At the OFR2 level, CuAgZnBr4 [P1] (P1 order with 67% unlike pairs) shows a calculated VBM–CBM gap of 1.15 eV. At the r2SCAN+rVV10 level, RuC4O4 [No. 72] (remark: doubtful) shows a CBM effective mass of 2.05 m_e. At the GGA-PBEsol level, GaMnCo2 [No. 123] (started as P4/mmm (form 2)) shows a magnetic moment per atom of 1.02 μB per atom. Experimentally, GaMnCo2 (phase not stated) has a saturation moment per atom of 1 μB (low temperature compared to Tc, SQUID magnetometry). At the GGA-PBEsol level, Ga3Co4V [No. 63] (at 5 GPa) shows a longest V–X distance (X = first-shell neighbor) of 2.460 Å and a dilatation ΔV/V of -2.230 %. At the HSE level, Al5Ga2P6As [R3m] (at 3 GPa) shows a calculated VBM–CBM gap of 1.98 eV. At the r2SCAN+rVV10 level, PdGe4 [No. 152] (remark: doubtful: the average over energy may be far from the value at the Fermi level itself, and can even change the other way) shows a density of states within about 0.4 eV of the Fermi energy of 0.319 states/eV per atom. At the GGA-PBEsol level, B20-type MnGe (+3% uniaxial strain along [001]) shows a magnetic moment per atom of 0.96 μB per atom. In the lab, unstrained MnGe (B20, P213) shows a saturation moment per atom of 0.95 μB (in a saturating field, 5 K, approximate; field-induced technical saturation above about 13 T, helimagnet, magnetization curves). According to SCAN+rVV10, SrCF [No. 12] (-4.5% biaxial strain in the (001) plane) has a calculated VBM–CBM gap of 4.14 eV. According to GGA-PBEsol, SnAg2CaSe4 [No. 121] has a calculated minimum direct energy gap of 0.517 eV. According to HSE, CdPbSe2 [No. 156] (at 4 GPa) has a unit-cell parameter a of 4.238 Å, a c-axis length of 23.77 Å, a theoretical density of 6.436 g/cc, an average distance from each atom to its closest neighbor of 2.696 Å, a shortest Cd–X distance (X in the first shell) of 2.580 Å and a longest Cd–X distance (X = first-shell neighbor) of 2.646 Å. At the r2SCAN+rVV10 level, GeBi2Sb2Te7 [No. 164] shows a hole conductivity effective mass (directional harmonic mean) of 0.105 m_e. At the OFR2 level, Ti3RuZn2 [P4/mmm] (+1% uniaxial strain along [001]) shows a density of states within about 0.2 eV of the Fermi energy of 0.451 states/eV per atom.